Simulation summary

compound & symmetry & case & method & remark & result \\
\hline
Fe$_{2}$AlB$_{2}$ MAB phase(111) surface & - & B termination above Fe & r2SCAN & - & work function φ 4.9 eV \\
Sr2SiO3Cl2 & I4/m & (101) surface, ending in Sr over OCl, from the bulk band edges & HSE06 & - & ionization potential (IP) 6.8 eV \\
anti-Th3P4-type Pr$_{4}$Bi$_{3}$(211) surface & - & half a plane of Pr termination above Pr and Bi & r2SCAN+rVV10 & - & mean specific surface energy 1.00 J/m²; mean direction-averaged surface stress (tensile positive) 0.4 N/m \\
BeZnSn2As4 & I-4 & Sb on Sn's site, site 2d at 0 0.5 0.75 & r2SCAN with HSE06 band edges & - & unpaired electron count at charge +1 0.00; unpaired electron count at charge 0 1 \\
SrMnF$_{4}$(112) surface & I4$_{1}$/a & F termination above 2 F & r2SCAN+U & - & surface energy 0.5 J/m² \\
Ni2Si & Pnma & Ni and Si on each other's sites, charge: 0 & r2SCAN & - & antisite pair formation energy (nearby sites) 2.48 eV \\
η-carbide-type Ti$_{4}$Ni$_{2}$O & - & dilute Sr impurity & r2SCAN & it replaces Ti; with a chemical potential of -0.5 eV for the replaced atom & solution energy relative to the elemental solute 2.96 eV \\
Zn3TeSe2 & Cc & (33-1) surface, ending in Zn over Zn2TeSe2, from the bulk band edges & r2SCAN+rVV10 & - & EA 3.9 eV \\
Lu$_{3}$ScO$_{6}$ & R$\bar{3}$ & Cl$_\text{O}$, on the 18f position with (x, y, z) = (0.03, 0.21, 0.4) & r2SCAN with HSE06 band edges & - & PL band width W(300 K) for hole capture by the 0 state 0.65 eV \\
Y$_{2}$MgSe$_{4}$ & Fd$\bar{3}$m & Li$_\text{Mg}$ & DD-RSH-CAM & further charges may be stable & E(0/-1) - E$_{VBM}$ 0.27 eV; E$_{CBM}$ - E(0/-1) 2.39 eV \\
Cu$_{2}$InAlSe$_{4}$ & I$\bar{4}$ & Mg$_\text{Cu}$, 2c position, (x, y, z) = (0, 0.5, 0.25) & r2SCAN with HSE06 band edges & - & E(+1/0) - E$_{VBM}$ 1.45 eV; E$_{CBM}$ - E(+1/0) 0.01 eV \\
CuHg2GaTe4 & I-42m & (110) surface, ending in half a plane of Hg2Te2 over CuGaTe2 & r2SCAN+rVV10 & - & half the trace of the surface stress tensor (tensile positive) 0.2 N/m \\